Computed values

Compound & Space group & System & Theory & Remark & Result \\
\hline
SnZnAsSb & R3m, no. 160 & - & GGA-PBEsol & doubtful & mean density of states in a window of roughly ±0.2 eV centred on E$_F$ 0.056 states/eV per atom \\
Nb$_2$C (diniobium carbide) & P$\bar{3}$m1, no. 164 & (0001)-plane biaxial strain: +1% & r²SCAN & - & mean density of states in a window of roughly ±0.2 eV centred on E$_F$ 0.348 states/eV per atom; energy difference ΔE with respect to the unstrained lattice 4.457 meV/atom; mean in-plane normal stress in the tension-positive convention 4.947 GPa \\